We ran DFT-r2SCAN on NbNi₅Cu₂ (I4/mmm) and found that its elastic constant (C11) is 292 GPa, its elastic constant (C12) is 161 GPa, its elastic constant (C13) is 176 GPa, its elastic constant (C33) is 260 GPa, its elastic constant (C44) is 117 GPa and its elastic constant (C66) is 114 GPa.
We ran DFT-r2SCAN on K₂HgF₄ (Fdd2) and found that its volume is 15.8 Å³/atom.
We ran DFT-r2SCAN on Ti3AuZn2 (P4/mmm) and found that its states at the Fermi level per eV per atom of its element (Ti 3d) is 0.82, its states at the Fermi level per eV per atom of its element (Au 5d) is 0.12 and its states at the Fermi level per eV per atom of its element (Zn 3d) is 0.016.
When La3RuPd2 (P4/mmm) is calculated with DFT-r2SCAN, the nearest neighbours (La–Ru) is 3.08 Å and the nearest neighbours (La–Pd) is 3.13 Å.